First-principles data

an antiparallel bilayer of WS2 on MoS2 with its upper layer shifted 7/12 of the cell's long diagonal from AbA AcA stacking, sites lettered from the bottom, anions in capitals, strained to a common lattice, AbA BaB is at 1/3
functional: r2SCAN+rVV10
remark: not checked against measurements
total energy relative to the AbA BaB configuration: 20.26 meV per unit cell
vertical distance between the nearest atomic planes of adjacent layers: 3.238 Å
potential step (top vacuum minus bottom vacuum): 28.1 mV

bilayer of WSSe (S-W-Se from the bottom) on WSSe (Se-W-S from the bottom) in AbA CbC stacking, stacking written from the bottom layer up, anion sites capitalized
functional: r2SCAN+rVV10
remark: not checked against measurements
total energy relative to the AbA BaB configuration: 12.70 meV per unit cell
vertical distance between the nearest atomic planes of adjacent layers: 3.144 Å
interlayer shear frequency ωS in the rigid-layer model: 13.0 cm⁻¹
interlayer breathing mode of rigid layers: 25.2 cm⁻¹

a bilayer of WSSe (S-W-Se from the bottom) on MoSe2 in AbA CbC stacking, sites lettered from the bottom, anions in capitals, strained to a common lattice
functional: r2SCAN+rVV10
remark: not checked against measurements
total energy relative to the AbA BaB configuration: 16.36 meV per unit cell
vertical distance between the nearest atomic planes of adjacent layers: 3.242 Å
potential step (top vacuum minus bottom vacuum): 657.9 mV
interlayer shear frequency ωS in the rigid-layer model: 12.6 cm⁻¹
interlayer breathing mode of rigid layers: 26.0 cm⁻¹
electron transfer from the bottom layer to the top layer: 1.61 ×10¹² cm⁻²

bilayer of H-WSTe (Te-W-S from the bottom) on WSe2 midway between AbA BaB and AbA CbC stacking, stacking sequence read from the bottom up, capital letters denote anions, lattice-matched by strain
functional: rev-vdW-DF2
remark: not checked against measurements; sensitive to the choice of valence shells
total energy relative to the AbA BaB configuration: 34.83 meV per unit cell
vertical distance between the nearest atomic planes of adjacent layers: 3.520 Å

AbA CbC-stacked heterobilayer of Janus H-MoSTe (S-Mo-Te from bottom to top) on WSe₂, stacking sequence read from the bottom up, capital letters denote anions, lattice-matched by strain
functional: r2SCAN+rVV10
remark: not checked against measurements
total energy relative to the AbA BaB configuration: 10.82 meV per unit cell
vertical distance between the nearest atomic planes of adjacent layers: 3.169 Å
potential step (top vacuum minus bottom vacuum): 1383.4 mV
interlayer shear frequency ωS in the rigid-layer model: 13.6 cm⁻¹
interlayer breathing mode of rigid layers: 25.5 cm⁻¹
electron transfer from the bottom layer to the top layer: 4.65 ×10¹² cm⁻²

bilayer of WSSe (Se-W-S from the bottom) on MoSSe (S-Mo-Se from the bottom) with its upper layer shifted 5/12 of the cell's long diagonal from AbA AcA stacking, sites lettered from the bottom, anions in capitals, strained to a common lattice, AbA BaB is at 1/3
functional: r2SCAN+rVV10
remark: not checked against measurements
total energy relative to the AbA BaB configuration: 10.49 meV per unit cell
vertical distance between the nearest atomic planes of adjacent layers: 3.357 Å
potential step (top vacuum minus bottom vacuum): 54.0 mV

bilayer of MoSSe (S-Mo-Se from the bottom) on MoSSe (Se-Mo-S from the bottom) midway between AbA BaB and AbA CbC stacking, stacking written from the bottom layer up, anion sites capitalized
functional: HSE06-D3(BJ) on r2SCAN+rVV10 geometries
remark: not checked against measurements; sensitive to the layer spacing, which this method didn't relax
total energy relative to the AbA BaB configuration: 24.14 meV per unit cell

bilayer of MoSSe (S-Mo-Se from the bottom) on MoSe2 with its upper layer shifted 5/12 of the cell's long diagonal from AbA AcA stacking, sites lettered from the bottom, anions in capitals, strained to a common lattice, AbA BaB is at 1/3
functional: r2SCAN+rVV10
remark: not checked against measurements
total energy relative to the AbA BaB configuration: 9.61 meV per unit cell
vertical distance between the nearest atomic planes of adjacent layers: 3.229 Å
potential step (top vacuum minus bottom vacuum): 647.6 mV

antiparallel bilayer of WS2 with its upper layer shifted 1/6 of the cell's long diagonal from AbA AcA stacking, sites lettered from the bottom, anions in capitals, AbA BaB is at 1/3
functional: r2SCAN+rVV10
remark: not checked against measurements
total energy relative to the AbA BaB configuration: 42.57 meV per unit cell
vertical distance between the nearest atomic planes of adjacent layers: 3.457 Å

bilayer of WSSe (S-W-Se from the bottom) on WSe2 with its upper layer shifted 1/6 of the cell's long diagonal from AbA AcA stacking, sites lettered from the bottom, anions in capitals, strained to a common lattice, AbA BaB is at 1/3
functional: r2SCAN+rVV10
remark: not checked against measurements
total energy relative to the AbA BaB configuration: 45.37 meV per unit cell
vertical distance between the nearest atomic planes of adjacent layers: 3.519 Å
potential step (top vacuum minus bottom vacuum): 658.8 mV

antiparallel bilayer of MoSe2 with its upper layer shifted 7/12 of the cell's long diagonal from AbA AcA stacking, sites lettered from the bottom, anions in capitals, AbA BaB is at 1/3
functional: r2SCAN+rVV10
remark: not checked against measurements
total energy relative to the AbA BaB configuration: 23.82 meV per unit cell
vertical distance between the nearest atomic planes of adjacent layers: 3.384 Å

antiparallel bilayer of MoSe2 on WSe2 midway between AbA BaB and AbA CbC stacking, stacking sequence read from the bottom up, capital letters denote anions, lattice-matched by strain
functional: RPA@PBEsol on r2SCAN+rVV10 geometries
remark: not checked against measurements; sensitive to the layer spacing, which this method didn't relax
total energy relative to the AbA BaB configuration: 22.55 meV per unit cell

antiparallel bilayer of H-WTe2 on H-MoTe2 midway between AbA BaB and AbA CbC stacking, stacking sequence read from the bottom up, capital letters denote anions, lattice-matched by strain
functional: rev-vdW-DF2
remark: not checked against measurements; sensitive to the choice of valence shells
total energy relative to the AbA BaB configuration: 42.29 meV per unit cell
vertical distance between the nearest atomic planes of adjacent layers: 3.630 Å

a bilayer of H-MoSTe (Te-Mo-S from the bottom) on MoSe2 in AbA CbC stacking, sites lettered from the bottom, anions in capitals, strained to a common lattice
functional: r2SCAN+rVV10
remark: not checked against measurements
total energy relative to the AbA BaB configuration: 31.38 meV per unit cell
vertical distance between the nearest atomic planes of adjacent layers: 3.605 Å
potential step (top vacuum minus bottom vacuum): -1379.2 mV
interlayer shear frequency ωS in the rigid-layer model: 9.3 cm⁻¹
interlayer breathing mode of rigid layers: 26.0 cm⁻¹
electron transfer from the bottom layer to the top layer: -4.91 ×10¹² cm⁻²

antiparallel bilayer of WSe2 with its upper layer shifted 5/6 of the cell's long diagonal from AbA AcA stacking, sites lettered from the bottom, anions in capitals, AbA BaB is at 1/3
functional: r2SCAN+rVV10
remark: not checked against measurements
total energy relative to the AbA BaB configuration: 50.92 meV per unit cell
vertical distance between the nearest atomic planes of adjacent layers: 3.635 Å